Computed values

Sr2CaSnTe2Se2 [P2/m, monoclinic] by r²SCAN → lattice constant a 7.792 Å, lattice constant b 4.500 Å, lattice constant c 7.824 Å, density 4.800 g/cm³, mean distance to the nearest neighbour 3.155 Å, β of the conventional cell 109.6 °
CaAuMnSi2 [I-4m2] by HSE03 → calculated band gap 0.00 eV
LaAuO2 [R-3m, rhombohedral] by TM → volume 19.2 Å³ per atom
Sr2CuPdAl6 [Amm2, orthorhombic] by HSE → calculated band gap 0.00 eV
dihafnium sulfide [P63/mmc, hexagonal], biaxial ε∥ = -1.2%, (10-10) plane by GGA-PBEsol (remark: doubtful) → density of states within about 0.2 eV of the Fermi level 0.416 states/eV per atom
TiFe2Pb [Fm-3m] by HSE (remark: without LO-TO splitting) → highest zone-center phonon frequency 272 cm⁻¹
HfAuIn [F-43m, cubic] by PET-MAD-S 1.6 (machine-learned potential) → lowest optical phonon at the zone centre (negative if imaginary) 135.1 cm⁻¹
Al5PAs2Sb2 [R3m, rhombohedral] by r²SCAN → lowest optical phonon at the zone centre (negative if imaginary) 43.92 cm⁻¹, mean lattice thermal conductivity at 300 K 33.31 W/(m K), lattice thermal conductivity across the c axis at 300 K 39.49 W/(m K), mean lattice thermal conductivity at 300 K with a single isotope of each element 33.79 W/(m K)
CaO [P63/mmc] by M06-SX → calculated band gap 4.41 eV [lab value: CaO (Fm-3m): band gap 7.0 eV]
K2Mg2PAs [P4mm] by r²SCAN → volume 25.8 Å³ per atom
CaY4Se7 [Cm, monoclinic] by PET-OMat-S (machine-learned potential) → volume 26.5 Å³ per atom
RhRu [Pm-3m, cubic] by r²SCAN+SOC → calculated band gap 0.00 eV
Zr6HfAl [P-6m2, hexagonal] by MACE-MPA-0 (machine-learned potential) → shear modulus (Hill average) 33.74 GPa, Young's modulus (Hill average) 91.04 GPa, elastic constant C11 137.2 GPa, elastic constant C12 86.96 GPa, elastic constant C13 71.66 GPa, elastic constant C33 170.8 GPa
Mg3TiAg4 [P4/mmm, tetragonal] by r²SCAN → formation energy -0.09 eV per atom
strontia [P63/mmc, hexagonal], initial structure: wurtzite by r²SCAN+D3(BJ) → formation energy -2.95 eV per atom [lab value: SrO (NaCl type, Fm-3m): formation enthalpy -592 kJ/mol (298 K)]
Nb3CN2 [Cm] by PET-OMAD-S (machine-learned potential) → bulk modulus 287 GPa